Mo4S3 (R-3m) | SevenNet-0 (machine-learned potential) (remark: doubtful: it includes the strain energy of another functional's geometry) | energy of formation: -0.07 eV per atom
alpha-sodium cobalt oxide, [1-100] axis strained uniaxially by +1.6% | PET-OMAD-S+D3(BJ) (machine-learned potential) | volume: 9.1 Å³ per atom